DFT results

According to r2SCAN, the P-H pair (P_Si–H_i) in β-silicon nitride (defect charge of 0) (remark: such values missed their lab check) has an average initial-state N 1s core-level shift (CLS, binding-energy scale) from pristine bulk for 2 atoms in the shell 1.7 Å from the defect center, lower in value of the shell's 2 environments of 0.40 eV, an initial-state ΔE_B(N 1s) w.r.t. perfect crystal (one atom at r = 1.7 Å from defect center, higher-valued of 2 site types at this r) of 0.49 eV, a N 1s initial-state CLS (binding-energy scale, perfect-crystal reference) of one atom at a distance of 2.1 Å from the defect centre of -0.44 eV, an initial-state E_B(defective) − E_B(pristine) for Si 2p, averaged over 2 atoms 2.8 Å from the defect center of 0.18 eV, an initial-state E_B(defective) − E_B(pristine) for Si 2p, averaged over 2 atoms 3.0 Å from the defect center of 0.05 eV and an initial-state E_B(defective) − E_B(pristine) for Si 2p, averaged over 2 atoms 3.1 Å from the defect center of 0.04 eV.